1. Cs₄PtPd (#166): PET-OMat-S (machine-learned potential) stiffness matrix element C44 4.99 GPa, Voigt-Reuss-Hill Poisson ratio ν_VRH 0.348, vL (polycrystal) 1.537 km s⁻¹, polycrystalline transverse sound velocity 0.742 km s⁻¹, Debye temperature from elastic wave velocities 68.01 K
2. HfWVC₂ (#160): PET-OMat-S (machine-learned potential) stiffness matrix element C44 119.1 GPa, Voigt-Reuss-Hill Poisson ratio ν_VRH 0.265, vL (polycrystal) 5.818 km s⁻¹, polycrystalline transverse sound velocity 3.291 km s⁻¹, Debye temperature from elastic wave velocities 474.5 K
3. HfNb₂C₂Si (#156): MACE-MPA-0 (machine-learned potential) stiffness matrix element C44 81.38 GPa
4. In₇AlP₃Sb₅ (#156): PET-OMat-S (machine-learned potential) stiffness matrix element C44 16.82 GPa
5. Rb₂TaNbO₆ (#123): MACE-MPA-0 (machine-learned potential) stiffness matrix element C44 102.2 GPa, Voigt-Reuss-Hill Poisson ratio ν_VRH 0.227, vL (polycrystal) 6.969 km s⁻¹, polycrystalline transverse sound velocity 4.143 km s⁻¹, Debye temperature from elastic wave velocities 571.3 K
6. ordered CdSe₀.₅Te₀.₅ (#156): bond-order (force field) stiffness matrix element C44 17.46 GPa
7. Ge₇C (#156): LDA stiffness matrix element C44 52.63 GPa
8. Ti₃Mo₃Al₂C₄ (#164): PET-MAD-S 1.6 (machine-learned potential) stiffness matrix element C44 133.4 GPa, Voigt-Reuss-Hill Poisson ratio ν_VRH 0.229, vL (polycrystal) 7.154 km s⁻¹, polycrystalline transverse sound velocity 4.239 km s⁻¹, Debye temperature from elastic wave velocities 603.6 K